Simulation summary

## pristine TiN (100) facet, Zr atom (in C9H17N2Zr; bonded to 2 N and 5 C, and to N of the surface) of the adsorbed product of the step ZrCp(NMe2)3 → Zr(C5H5)(NMe2)2* + NMe2*, coverage 0.86 per nm²
r2SCAN+rVV10 results
remark: the program warned about the relaxation's electronic state; the product may have lower forms
bonded Zr–N distance: 2.22 Å
d_min(Zr–C): 2.50 Å
maximum bond distance r_max(Zr–C): 2.58 Å
interatomic distance of the Zr-N bond (adsorbate to substrate): 2.17 Å
vertical position with respect to the top non-H surface atom prior to adsorption: 2.2 Å

## β-Si3N4(0001) with 6.0 F and 6.0 NH per nm², Zr atom (in C6H18N3Zr; bonded to 3 N, and to F of the surface) of reacted Zr(NMe2)4 (split into C6H18FN3Zr (with F from the slab, with no bond to the surface) and C2H6N (on Si)), coverage 0.67 per nm²
r2SCAN+rVV10 results
remark: other products may be lower
bonded Zr–N distance: 2.03 Å
interatomic distance of the Zr-F bond (adsorbate to substrate): 1.99 Å
vertical position with respect to the top non-H surface atom prior to adsorption: 2.4 Å